DFT results

With r2SCAN, we obtain for Cs2SrTaO4F (Cmcm, No. 63) a G of 21 GPa and a Young's modulus of 55 GPa.
With r2SCAN, we obtain for TlTaF6 (R-3m) a G of 8 GPa and a Young's modulus of 21 GPa.